Computed values

Crystal & Space group & Method & Result \\
\hline
Ru2LaP2 & I4/mmm, no. 139 & DFT (r2SCAN) & density 7.52 g cm⁻³; decomposition energy (negative if stable) -86 meV atom⁻¹; crystal binding energy relative to isolated atoms 5.81 eV per atom; D(E_F) 0.55 per eV per atom \\
V4BeCa7O12 & P3m1, no. 156 & hybrid DFT (HSE06) & density 3.94 g cm⁻³; decomposition energy (negative if stable) 104 meV atom⁻¹ \\
AgCu5Ba3Li & P21/m, no. 11 & DFT (r2SCAN) & density 5.59 g cm⁻³; decomposition energy (negative if stable) 96 meV atom⁻¹; crystal binding energy relative to isolated atoms 2.99 eV per atom; D(E_F) 0.47 per eV per atom \\
CaLaO2 & R-3m & r²SCANh & density 5.71 g cm⁻³; decomposition energy (negative if stable) 107 meV atom⁻¹ \\
Co2TiSi & P63/mmc & DFT (r2SCAN) & density 6.50 g cm⁻³; decomposition energy (negative if stable) 191 meV atom⁻¹; crystal binding energy relative to isolated atoms 5.20 eV per atom; D(E_F) 0.48 per eV per atom \\
PbTa4 & P4/nmm, no. 129 & DFT (r2SCAN) & density 14.96 g cm⁻³; crystal binding energy relative to isolated atoms 6.81 eV per atom; D(E_F) 1.005 per eV per atom \\
Na4Ag2FeCl8 & I4/mmm & r²SCAN+rVV10 & density 3.23 g cm⁻³; decomposition energy (negative if stable) 8 meV atom⁻¹; crystal binding energy relative to isolated atoms 3.30 eV per atom \\
Ni9Pt & Cmmm & DFT (r2SCAN) & density 10.84 g cm⁻³; decomposition energy (negative if stable) 9 meV atom⁻¹; crystal binding energy relative to isolated atoms 4.78 eV per atom; D(E_F) 1.19 per eV per atom \\
MoTaHfO6 & P-31c, no. 163 & r²SCAN+U+rVV10 & density 8.56 g cm⁻³ \\
NbZnAl2 & P4/mmm & DFT (r2SCAN) & density 5.76 g cm⁻³; decomposition energy (negative if stable) 69 meV atom⁻¹; crystal binding energy relative to isolated atoms 4.11 eV per atom; D(E_F) 0.37 per eV per atom \\
Zr5Hf2B4N4 & R-3m, no. 166 & DFT (r2SCAN) & density 8.39 g cm⁻³; decomposition energy (negative if stable) 55 meV atom⁻¹; crystal binding energy relative to isolated atoms 7.12 eV per atom; D(E_F) 0.36 per eV per atom \\
sodium antimonite (NaSbO2) & C2/c, no. 15 & DFT (r2SCAN) & density 4.40 g cm⁻³; decomposition energy (negative if stable) 21 meV atom⁻¹; crystal binding energy relative to isolated atoms 3.92 eV per atom \\
ordered Ge2.5Si0.5As2 & C2/m, no. 12 & DFT (r2SCAN) & density 3.77 g cm⁻³; decomposition energy (negative if stable) 34 meV atom⁻¹; crystal binding energy relative to isolated atoms 3.58 eV per atom \\
Ruddlesden-Popper Al2La2SrO7 & I4/mmm, no. 139 & DFT (r2SCAN) & density 6.09 g cm⁻³; decomposition energy (negative if stable) 8 meV atom⁻¹; crystal binding energy relative to isolated atoms 6.57 eV per atom \\
Ta4LiKTe3 & P4/mmm, no. 123 & DFT (r2SCAN) & density 8.62 g cm⁻³; decomposition energy (negative if stable) 36 meV atom⁻¹; crystal binding energy relative to isolated atoms 5.13 eV per atom; D(E_F) 0.38 per eV per atom \\
Pb2BaF6 & P-3m1, no. 164 & r²SCAN+U & density 6.78 g cm⁻³; decomposition energy (negative if stable) 6 meV atom⁻¹ \\